Computed values

At the PBEsol level, Ni1 Ru1 Si2 (P21) shows an enthalpy of formation of -0.7 eV per atom.
At the PBEsol level, a (010) slab of B2 Nb1 Ti1 (Amm2) (4.9-Å-thick slab) shows a surface energy of 3.9 J/m².
According to WC, a (10-10) slab of wurtzite boron nitride (13.2-Å-thick slab) has an electron affinity χ of 2.7 eV. In experiments on BN (cubic, F-43m), the electron affinity is -0.3 eV.
At the r²SCAN level, Br2 Cl1 Cs1 Ge1 (Cm) shows a density of 3.798 g/cm³, an average nearest-neighbor distance of 2.743 Å, an a of 8.081 Å, a cell parameter along the b axis of 7.915 Å, a lattice parameter c of 5.480 Å and a β angle of the conventional unit cell of 91.19 °.